Computed values

PBEsol on r2SCAN geometries gives substitutional Zr solute on the In site at the (0001) growth fault (I1) in indium nitride (InN) [P6₃mc, No. 186] (q = +1) (remark: not checked against measurements) a dopant segregation energy at the site closest to the fault plane, taken from the side of the polar fault with the lower dopant energy, negative values meaning segregation is favored of 0.048 eV and a dopant segregation energy at the most favorable site near the fault, taken from the side of the polar fault with the lower dopant energy, negative values meaning segregation is favored of 0.008 eV.
r2SCAN gives interstitial Rh in diamond cubic Si [Fd-3m] (in its lowest form at each charge) a relaxation volume of the defect with charge 0 of 3.5 Å^3, a (dE_f/dε_∥)_min over orientations, (001) biaxial strain, tension positive, q = 0 of -44 meV/%, a maximum dE_f/dε over defect orientations for biaxial tensile strain in the (001) plane, charge state 0 of 9 meV/%, a strain derivative of the defect formation energy for uniaxial stress along [110] (tensile strain positive), charge state 0, minimum over defect orientations of -21 meV/% and a rate of change of the formation energy with uniaxial-stress tensile strain along [110], q = 0, highest value over orientations of 12 meV/%.
rev-vdW-DF2 gives HCHO adsorbed on the Co/Si-terminated CoSi(100) surface a smallest bond length between C of the adsorbate and Co of the surface of 1.94 angstrom, a smallest bond length between O of the adsorbate and Si of the surface of 1.71 angstrom, a d_max(C-H) within the adsorbate of 1.13 angstrom and a d(C–O) in the adsorbate of 1.39 angstrom.
scalar-relativistic LDA predicts that a pair of neutral H and Ar atoms in vacuum (lowest state found, referenced to the free atoms) (remark: not checked against measurements) has a V(r = 1.2 Å) of 3.108 eV, a V(r = 1.3 Å) of 2.257 eV, a V(r = 1.4 Å) of 1.639 eV, a V(r = 1.5 Å) of 1.183 eV, a V(r = 1.6 Å) of 0.844 eV and a V(r = 1.8 Å) of 0.408 eV.
ωB97M-V/SMD//B3LYP-D4 predicts that the aqueous cleavage of the Si-O bond of Si(OH)3-OSiH3 (a cluster model of SiO2) by H2F3⁻ (3 further explicit waters, etchant at 1 mol/L, associative path) (remark: this method missed its lab check; the change with temperature is unreliable) has a maximum Gibbs energy rise from the reactants or any minimum to a later transition state at 80 °C of 56.6 kJ/mol and a decadic logarithm of the Eyring–Polanyi rate per bond in s⁻¹ at 80 °C with etchant at 1 mol dm⁻³ of 4.5.
r2SCAN-D4//ωB97X-D3(BJ) predicts that bond breaking in a free LiF molecule to give neutral Li and F atoms (remark: not checked against measurements) has a D_0 of 5.74 eV.
HSE06 predicts that the complex formed by nitrogen incorporated on the oxygen sublattice and nitrogen incorporated on the oxygen sublattice in monoclinic HfO₂ (charge +1, spin 1/2, on the O site with 3 Hf at a mean 2.08 Å and the O site with 3 Hf at a mean 2.08 Å, about C1 symmetry, nucleus: N with 1 N at 1.36 Å and 3 Hf at 2.19 to 2.20 Å, part of the defect, 1.36 Å from the atom with the most spin) (remark: the sign means little, as η is near 1) has a quadrupolar coupling constant CQ for nitrogen-14 of 3.65 MHz and an asymmetry parameter of the electric-field-gradient (EFG) tensor of 0.90.
transition-state theory on rev-vdW-DF2//r2SCAN+rVV10 gives bis(ethylcyclopentadienyl)ruthenium adsorbed on a full inhibitor layer of (dimethylamino)trimethylsilane (bound by SiMe3(NMe2) → SiC5H14N* + ½ H2; 2.0 per nm²) on W(110) (clean surface) (A = 1.48 nm² per cell) (remark: not checked against measurements; with estimated vibrations) a log10 k_des (k_des in s⁻¹) for desorption of the intact molecule at 150 °C of 12.6.
rev-vdW-DF2 gives the reaction CH2C* → CH2* + C* on Ni/Si-terminated NiSi(111) (remark: not checked against measurements; the surface itself rearranges) a reaction energy at infinite separation of the adsorbed species of 0.39 eV.
HSE06 on r2SCAN geometries gives an O atom (bonded to 1 In, 1 Ga and 2 Zn; 3.66 Å from the defect) at interstitial H (charge +1; as a hydroxyl; nearest metals Zn at 2.4 Å, Ga at 2.5 Å, In at 2.8 Å, In at 2.9 Å and Zn at 2.9 Å) in glassy InGaZnO₄ (remark: such values missed their lab check; a learned potential made the glass; includes a lasting rearrangement of the glass) a ¹⁷O C_Q of -1.90 MHz.
r2SCAN+rVV10 predicts that GeCl₄ adsorbed at the bare (110) facet of RuAl (coverage 1.00 per nm², reacted: split into GeCl (on Ru) and 3 × Cl (on Al and Ru), 3 Ge-Cl bonds opened) (remark: this method missed its lab check) has an adsorption energy of the reacted state relative to the gas-phase molecule (negative if exothermic) of -5.15 eV.
PBE0-D3(BJ)//ωB97X-D3(BJ) gives the gas-phase dissociative ionization e⁻ + SiH2Ph → SiHPh⁺ + H + 2 e⁻ (remark: not checked against measurements) a 0 K thermochemical limit for the reaction of 10.56 eV.
CCSD(T)//ωB97X-D3(BJ) gives the gas-phase ligand exchange Ni(CH2CHCH2)2 + SiH2Cl2 → Ni(CH2CHCH2)Cl + SiH2ClCH2CHCH2 (remark: not checked against measurements; a large T1 diagnostic) a ΔH_rxn at 298 K of 63.0 kJ/mol.
r2SCAN predicts that a titanium interstitial in zinc-blende AlP has a nearest-neighbour Ti–P distance, charge state +4 of 2.34 angstrom, a nearest-neighbour Ti–Al distance, charge state +2 of 2.56 angstrom and a nearest-neighbour Ti–Al distance, charge state +1 of 2.55 angstrom.
r2SCAN predicts that the 14 Zn atoms in In-Ga-Zn oxide (amorphous, 3:1:1 metal atomic ratio) (defect-free quenched configuration #2) (remark: not checked against measurements; a learned potential made the glass) has a mean Zn 1s core-level binding-energy shift in the initial-state approximation for the 9 sites bonded to 4 O, with respect to the mean of all Zn sites of 0.03 eV and a mean Zn 1s core-level binding-energy shift in the initial-state approximation for the 5 sites bonded to 5 O, with respect to the mean of all Zn sites of -0.05 eV.
r2SCAN+rVV10//rev-vdW-DF2 predicts that the reaction RhCl(PF₃)₂* + AlI₃* → Rh(PF₃)₂* + AlClI₃* on the Al/Rh-terminated RhAl(110) surface (remark: this method puts whole depositions too far uphill) has a reaction energy at infinite separation of the adsorbed species of -0.51 eV.
RPBE//r2SCAN+rVV10 gives the reaction AsH3(g) → AsH2* + H* (dissociative adsorption) at two bonded surface atoms (bare Ge and bare Ge) on Ge(110) with H termination away from the reaction site (A = 1.36 nm² per surface cell) (remark: r2SCAN+rVV10 missed its lab check on barriers) an activation energy from the adsorbed state of 0.69 eV, a saddle-point energy relative to the separated reactants of 0.71 eV and a reverse activation energy of 1.64 eV.
HSE06 gives Zr on Sc's site in cubic Sc2O3 [Ia-3] (on the 8a site with 6 O neighbours at a mean 2.12 Å) (remark: a charge may not be stable; this method missed its lab check on levels) a zero-phonon energy for hole capture at a centre of charge 0 of 5.09 eV, a Franck-Condon shift dFC for capture of a hole by a center of charge 0 of 1.09 eV, an average phonon energy for hole capture in charge state 0 of 65 meV, a lower bound on the Huang–Rhys factor S for hole capture in charge state 0 of 16.8, a classical activation energy for non-radiative capture of a hole by the defect with charge 0 of 3.68 eV and an emission maximum assuming radiative hole capture by a center of charge 0 of 4.00 eV.
ωB97X-D3(BJ) gives gaseous SiCl2BrI⁻ (doublet, anion of: bromodichloroiodosilane) a Hirshfeld charge of the silicon atom of 0.13 e, a Hirshfeld charge on each Cl atom of -0.22 e, a Hirshfeld charge of the bromine atom of -0.31 e, a Hirshfeld charge of the iodine atom of -0.38 e, a Hirshfeld spin population on the Si atom of 0.41 and a spin population (Hirshfeld) of each chlorine atom of 0.04.
r2SCAN-D4//ωB97X-D3(BJ) gives CF₃⁻ formation via the gas-phase ion-pair process Ga(CF₃) + e → CF₃⁻ + Ga⁺ + e (remark: not checked against measurements) a 0 K thermochemical limit for the reaction of 7.24 eV.
LAK on r2SCAN geometries gives an In atom (bonded to 5 O; 3.50 Å from the defect) at interstitial H (charge -1; as H on metal; nearest metals Ga at 1.6 Å, Ga at 2.4 Å, Ga at 2.7 Å, Ga at 2.8 Å and Zn at 3.4 Å) in In-Ga-Zn oxide (amorphous, 1:2:1 metal atomic ratio) (remark: such values missed their lab check, which had only other elements; a learned potential made the glass; usually not the lowest form at this charge; the sign means little, as η is near 1) a C_Q(¹¹⁵In) of -250 MHz.
r2SCAN on r2SCAN+rVV10 geometries predicts that a Ta atom (bonded to 5 F, and to Ni of the surface) of intact adsorbed TaF5 on bare (110) face of NiAl (surface coverage 1.08 nm⁻²) has a Q_Bader of Ta (ground state) of 2.70 e, a Bader charge of Ta with the core hole (hole charge included) of 2.27 e and an extra electrons in the adsorbate's Bader volumes with the core hole relative to the ground state (overestimate of charge transfer) of 1.21.
r2SCAN+rVV10 predicts that Ruddlesden-Popper Sr3Hf2O7 ((001) film at 0% biaxial strain, space group Cmc21, the ideal Ruddlesden-Popper cell's axes a ≤ b) (remark: this method missed its lab check; r2SCAN+rVV10 missed a lab check of how strain shifts anatase's soft mode) has a polar soft-mode frequency ωSM along a of 124 cm^-1, a soft-mode frequency along the b axis of 124 cm^-1, a soft-mode frequency along the c axis of 151 cm^-1, a fractional soft-mode contribution to ε_ion along a of 0.17, a soft-mode fraction of the ionic dielectric constant along b of 0.17 and a soft-mode dielectric strength normalised to the sum over all polar phonons (E ∥ c) of 0.16.
B2GP-PLYP-D3(BJ)//ωB97X-D3(BJ) gives the gas-phase ion-pair formation e⁻ + InH3(AsH3) → InH2(AsH3)⁺ + H⁻ + e⁻ (remark: not checked against measurements) a 0 K thermochemical limit for the reaction of 8.33 eV.